Simulation summary

| formula | symmetry | system | theory | average volume per atom [Å³ per atom] |
|---|---|---|---|---|
| NaScMnCl6 | No. 149 | - | revPBE0 | 26.7 |
| sodium cyanide (NaCN) | No. 62 | - | GGA-PBEsol | 26.4 |
| NaLuO2 | No. 194 | - | SCAN | 13.1 |
| MgIrZn2 | I-4m2 | - | GGA-PBEsol | 14.3 |
| Mg4NiRh | No. 65 | biaxially strained by -1% in the (010) plane | HSE | 16.6 |
| CrMo3Ru2 | No. 166 | biaxially strained by +2.4% in the (11-20) plane | AM05 | 14.7 |
| Na2YScSe2S2 | P2/m | - | MACE-MPA-0 (machine-learned potential) | 23.5 |
| HfMoCu | No. 129 | - | r²SCAN | 16.1 |